- 4H-SiC (P63mc) with Mn on 1.56% of the Si sites (7.6×10²⁰ cm⁻³), periodic array of neutral dopants, site beside 4 C (quasi-cubic), at the undoped r2SCAN lattice, site symmetry 3m, no spin-orbit coupling: LAK on r2SCAN geometries (remark: not checked against measurements; another form is close in energy, and other methods may prefer it) supercell magnetic moment per dopant atom 3 μ_B, magnetisation projected onto the Mn atom 3.04 μ_B, magnetic moment on the nearest neighbors of Mn -0.27 μ_B